Calculated properties

Calculations on 2H-SiC [P63mc] (-1.2% uniaxial deformation along [1-100]) with Tersoff (force field) yield an energy relative to the unstrained cell of 2.125 meV/atom and a uniaxial stress, positive in tension of -5.483 GPa.

Calculations on Ir2CuZn [P4mm] (+0.75% uniaxial deformation along [100]) with optB88-vdW yield a volume of 14.0 Å³ per atom.

With HSE06+D3(BJ), we obtain for TaPt2S3Se3 [Cm] a calculated band gap of 0.00 eV.

Calculations on Ba3AsCl3 [Pm-3m] with r²SCAN (remark: doubtful: two programs disagree under PBEsol) yield an electron effective mass of 0.44 electron masses.

Calculations on Li2BaSrSb2 [P-3m1] with GGA-PBEsol (remark: doubtful) yield a static dielectric constant of 27.1.

Calculations on HgB2C8As8 [P-3m1] with HSE06+D3(BJ) yield a calculated smallest direct gap of 0.971 eV.

Calculations on Ta3Nb3CN2 [P3m1] with PET-OMAD-S (machine-learned potential) (remark: without LO-TO splitting) yield a highest zone-center phonon of 648 cm⁻¹.

Calculations on Cu2TeI2Br4 [P-1] with vdW-DF2 (remark: doubtful) yield a hole mass (harmonic mean over directions) of 0.989 m_e.

Calculations on TiReSn2S8 [C2/m] with GGA-PBEsol yield a volume of 21.6 Å³ per atom.

Calculations on Cd2Zn4TeSSe4 [P1] with Stillinger-Weber (force field) yield a transverse speed of sound in a polycrystal of 2.444 km/s and an elastic Debye temperature of 278.4 K.

Calculations on Ag3PS4 [Pmn21] ((001) in-plane biaxial strain of +1.5%) with GGA-PBEsol yield an energy relative to the unstrained cell of 2.365 meV/atom and a mean in-plane stress, positive in tension of 1.253 GPa.

Calculations on NaLa2AgTe4 [P2/m] with GGA-PBEsol yield a bulk modulus of 40 GPa.

Calculations on Ge8SnSi [Cm] with SOGGA yield a calculated band gap of 0.00 eV.

Calculations on Sr2CdO3 [Immm] with r²SCAN (remark: without LO-TO splitting) yield a highest zone-center phonon of 405 cm⁻¹.

With HSE, we obtain for RbBr2 [I4/mmm] a calculated band gap of 3.33 eV.

Calculations on Ga2Al3N5 [Imm2] with v2-sregTM (remark: doubtful) yield a hole mass (harmonic mean over directions) of 0.816 m_e.

With HSE, we obtain for LiCd2GaTe4 [I-42m] a calculated smallest direct gap of 2.084 eV.

Calculations on Ca2SeS2 [C2/m] with GGA-PBEsol yield a lowest optical phonon at the zone centre (negative if imaginary) of 87.79 cm⁻¹.

With PET-MAD-S 1.6 (machine-learned potential), we obtain for Mo4Pt [R-3m] a lowest optical phonon at the zone centre (negative if imaginary) of 111.7 cm⁻¹.

With SCAN+rVV10, we obtain for Zn2SnO4 [I41/amd] (at 9 GPa) a calculated smallest direct gap of 1.678 eV.

With PBEsol+SOC, we obtain for CoAl7 [Fm-3m] a density of states within about 0.2 eV of the Fermi level of 0.534 states/eV per atom.

With r²SCAN, we obtain for YbAg2Si2 [Fmmm] a density of 7.981 g/cm³, a mean distance to the nearest neighbour of 2.574 Å and a mean distance from Ag to its 4 nearest neighbours of 2.586 Å.

With GGA-PBEsol, we obtain for SrCaPt3Zn [R3m] (at p = 15 GPa) a volume of 16.9 Å³ per atom.

Experiment gives unstrained SnSe2 (CdI2 type, P-3m1) a smallest direct gap of 1.97 eV (single crystal, 77 K, allowed direct transitions, optical absorption edge). Calculations on SnSe2 [I-42d] (uniaxial strain ∥ [110]: -4.5%, transverse dimensions constant) with HSE yield a calculated smallest direct gap of 2.258 eV, an energy relative to the unstrained cell of 4.040 meV/atom and a uniaxial stress, positive in tension of -0.911 GPa.

With WC, we obtain for CsLiCdS2 [I-4m2] a volume of 25.0 Å³ per atom.

Calculations on MgHg2Zn2Se5 [I-4m2] with PET-OMAD-S (machine-learned potential) (remark: without LO-TO splitting) yield a highest zone-center phonon of 308 cm⁻¹.

Calculations on CsRbLiInH6 [P3m1] with r²SCAN yield an electron effective mass of 0.45 electron masses.

With PBEsol+SOC, we obtain for NbNi5 [Cmmm] a density of states within about 0.2 eV of the Fermi level of 0.833 states/eV per atom.

Calculations on Mg5ZnO6 [P-4m2] (at p = 3 GPa) with GGA-PBEsol yield a lowest optical phonon at the zone centre (negative if imaginary) of 126.6 cm⁻¹, a mean lattice thermal conductivity at 300 K of 24.70 W/(m K), a lattice thermal conductivity across the c axis at 300 K of 23.59 W/(m K), a lattice thermal conductivity along the c axis at 300 K of 26.91 W/(m K) and a mean lattice thermal conductivity at 300 K with a single isotope of each element of 25.88 W/(m K).

With HSE, we obtain for BaVBiO6 [P312] a formation energy of -1.89 eV per atom.

Calculations on Zr4Ta4Ag3Au [I4mm] with HSE yield a calculated band gap of 0.00 eV.

Calculations on VRuIrPt [Pmmm] (at the lattice parameters of VFeIrPt) with PBEsol+SOC yield a density of states within about 0.2 eV of the Fermi level of 0.587 states/eV per atom.